Within DFT-PBE, ordered Sc₀.₅Al₀.₅N (#12) (+1.6% biaxial strain parallel to (010), zero out-of-plane strain) is found to have an average distance from each atom to its closest neighbor of 2.135 Å, a minimum first-shell distance around N of 2.065 Å and a longest N bond length in the first coordination shell of 2.320 Å.
Within B3LYP, ordered Sn₀.₅Ge₀.₅SSe (#6) (+1.6% uniaxial strain parallel to [001]) is found to have a calculated band gap of 1.31 eV.
Within DFT (LDA), strontium gallium selenide (SrGa₂Se₄) (#66) is found to have a calculated band gap of 1.70 eV.
Bi₂SeTe₂ (#160) was studied in rev-vdW-DF2, where its lowest zone-center optical phonon frequency (negative if imaginary) equals 40.65 cm-1.
GaInN2 (P-4m2) (at 1.5 GPa) was studied in DFT-r2SCAN, where its cell length a equals 3.334 Å, its lattice constant c equals 4.782 Å, its calculated density equals 6.640 g/cm3, its average distance from each atom to its closest neighbor equals 2.013 Å and its average N-site bond length (4 nearest neighbors) equals 2.055 Å.
lead bismuth tantalum sulfide (Pb₂BiTaS₆) (#12) was studied in PET-OMat-S (machine-learned potential), where its B_0 equals 59 GPa.
Within DFT-PBE, zinc titanium tungsten oxide (ZnTiWO₆) (#8) (remark: doubtful) is found to have a reciprocal of the direction-averaged inverse hole effective mass of 1.836 m₀.
ordered Ga₁.₅Al₀.₅O₃ (#8) (under an applied pressure of 2.5 GPa) was studied in DFT-PBE, where its longest Ga bond length in the first coordination shell equals 2.084 Å and its relative volume change equals -1.480 %.
Within PET-OMAD-S (machine-learned potential), MgZnO2 (P4/mmm) (-1% uniaxial strain along [100]) is found to have a lowest zone-center optical phonon frequency (negative if imaginary) of 192.4 cm-1.
vanadium sulfide (V₂S₅) (#139) was studied in DFT-PBE, where its V/N equals 29.3 Å^3/atom.
Within PBE+D3(BJ), ordered MoS₀.₅Se₁.₅ (#164) ((0001) in-plane biaxial strain of +0.75%) is found to have an effective mass of electrons of 0.62 m₀.
Within PBE+D3, β-Si3N4 (P63/m) is found to have a reciprocal of the direction-averaged inverse hole effective mass of 1.022 m₀.
LaKSiS₄ (#11) (-1% uniaxial strain parallel to [100]) was studied in MACE-MPA-0 (machine-learned potential), where its E_strained − E_unstrained equals 0.357 meV per atom and its uniaxial stress (tension positive) equals -0.423 GPa.
ordered Sn₀.₅Ge₀.₅S₀.₅Se₀.₅ (#26) ((001) in-plane biaxial strain of +2%) was studied in PW91, where its effective mass of electrons equals 0.29 m₀.
half-Heusler PtTiGe (#216) was studied in DFT-PBEsol (remark: without LO-TO splitting), where its highest-frequency Γ mode without LO–TO splitting equals 249 cm-1.
bismuth nickel aluminum oxide (Bi₂Ni₂Al₂O₉) (#55) was studied in DFT-r2SCAN, where its highest spin magnetic moment among all atomic sites equals 0.930 Bohr magnetons.